With r²SCAN, we obtain for As2FeHf6 [P-62m, #189] a d_NN(Hf–Fe) of 2.55 Å and a d_NN(Hf–As) of 2.85 Å.

Calculations on TiCoIrSn [F-43m] with r²SCAN yield a K_0 of 196 GPa.

Calculations on Li7Se6U [R3, #146] with r2SCAN shifted to the HSE06 gap yield a RI at 589 nm (polarization ⊥ c) of 2.52 and a refractive index n_c at 589 nm of 2.62.

Calculations on Ba2NpO2N2 [I4/mmm] with r²SCAN yield a highest spin moment in any atom-centred sphere of 1.21 μB.

Calculations on BHNa2O3 [Pnma, #62] with r²SCAN yield a m_e* of 0.52 m0.

Calculations on wurtzite magnesium telluride [P63mc, #186] with r2SCAN+rVV10 yield a mean net atomic charge of Mg from Bader analysis of 1.61 e and a mean net atomic charge of Te from Bader analysis of -1.61 e.

With r2SCAN+rVV10 shifted to the HSE06 gap, we obtain for KRbTe2 [P-62m, #189] a RI at 589 nm (polarization ⊥ c) of 1.91 and a refractive index n_c at 589 nm of 2.85.

Calculations on Ge2Ti3Zr [I4mm, #107] with r²SCAN yield a d ln M/d ln V of 1.44 and a bulk modulus B of 128 GPa.

With r2SCAN+U, we obtain for α-CrPO4-type Co2FeO12P3Sr an elastic constant C11 of 224 GPa, an elastic constant C12 of 79.0 GPa, an elastic constant C13 of 71.8 GPa, an elastic constant C22 of 208 GPa, an elastic constant C23 of 64.4 GPa and an elastic constant C33 of 197 GPa.

With r2SCAN+rVV10, we obtain for AsCa2P [P-6m2, #187] a ΔE_hull of 17 meV/atom, a cohesive energy (E_coh) of 4.03 eV/atom and a theoretical density of 3.10 g/cm^3.

Calculations on La3Zn11 [Immm, #71] with r²SCAN (remark: metallic, and in good metals electrons carry most of the heat) yield a ratio of bulk to shear moduli (K/G) of 2.25, a longitudinal elastic wave velocity (v_l) of 4.02 km s⁻¹, a transverse wave speed c_T of 2.13 km s⁻¹, an average sound speed v_avg of 2.38 km s⁻¹, a Debye temperature θ_D of 264 K and an amorphous limit of the lattice thermal conductivity of 0.64 W/m-K.

With r2SCAN+U, we obtain for FeO [C2/c] a mean net atomic charge of Fe from Bader analysis of 1.42 e and a mean net atomic charge of O from Bader analysis of -1.42 e.

With r2SCAN + SOC, we obtain for Hf15SiO32 [P1] a valence-band spin-splitting energy of 0.00 meV, a conduction-band spin splitting of 9 meV and a spin-splitting parameter α of the conduction band of 0.09 eV Å.

With r2SCAN+rVV10, we obtain for ZnSn2Bi [R3m] a formation enthalpy of 0.14 eV/atom.

With r²SCAN, we obtain for CaLaNi4Ge4 [P4/mmm] a number of electrons in occupied 5d states per La atom of 2.3, a La 5d-band center vs. E_F (occupied states) of -2.80 eV, a number of electrons in occupied 4f states per La atom of 0.2, a La 4f-band center vs. E_F (occupied states) of -2.08 eV, a number of electrons in occupied 3d states per Ni atom of 8.9 and a Ni 3d-band center vs. E_F (occupied states) of -2.00 eV.

With r2SCAN shifted to the HSE06 gap + SOC, we obtain for Mg2S6SbTl3 [C2/m, #12] a static refractive index n(0) of 3.10, an optical permittivity ε_opt of 9.62, an index of refraction at 589 nm of 3.17, a birefringence in the long-wavelength limit of 0.657, a birefringence (λ = 589 nm) of 0.185 and a lowest photon energy with direct absorption coefficient α_dir ≥ 1 μm⁻¹ of 0.59 eV.